Calculated properties

vdW-DF2 run on Au₃NbTe₄ [Ima2] (remark: doubtful: it includes the strain energy of another functional's geometry) finished: total-energy difference E − E(ordered P-43m) = 106.6 meV atom⁻¹
AM05 run on CuS2O7 [P-1], on the lattice of CdS2O7 (remark: doubtful: a missing or small moment may come from starting with too little spin, or none) finished: net spin moment = 0.0 μB/atom
DFT-r2SCAN run on BaPtSi₃ [I4mm], -1.5% biaxial strain parallel to (001) finished: ε⊥ (normal to the (001) plane) = 1.078 %
DFT (LDA) run on CaCl₆Ti [R-3] finished: lowest optical phonon frequency at Γ (imaginary shown as negative) = 82.72 cm-1
SevenNet-0 (machine-learned potential) run on Al₃Co₂W [P4/mmm] (remark: doubtful: it relaxed to a cell whose proportions differ from the given one's by over 8%) finished: B0 = 208 GPa
TPSS run on O₆SrTeZr [P312] finished: mh* (harmonic average over directions) = 5.580 m0, median optical excitation energy = 8.778 eV
DFT-PBEsol run on Pt₃V₅ [P-4m2] finished: D(E) averaged from about 0.2 eV below to about 0.2 eV above EF = 1.384 states/eV per atom
DFT-HSE06 run on Al7P2N3Sb2 [Cm] finished: calculated VBM–CBM gap = 0.0 eV